* sodium lead vanadium oxide (Na2PbV2O7) (R32): r2SCAN shifted to the HSE06 gap direct absorption onset at α = 1 μm⁻¹ 4.36 eV, calculated energy difference ΔE (absorption onset minus band gap) 0.16 eV, direct absorption onset at α = 10 μm⁻¹ 4.45 eV, α_direct at λ = 589 nm 0.00 per μm, theoretical maximum power conversion efficiency of a 0.5 μm thick solar cell from direct absorption 0.0 %
* magnesium protactinium bromide (MgPaBr6) (C2/m): r2SCAN+rVV10 shifted to the HSE06 gap direct absorption onset at α = 1 μm⁻¹ 4.56 eV, calculated energy difference ΔE (absorption onset minus band gap) 1.31 eV, direct absorption onset at α = 10 μm⁻¹ 5.56 eV, α_direct at λ = 589 nm 0.00 per μm, theoretical maximum power conversion efficiency of a 0.5 μm thick solar cell from direct absorption 0.4 %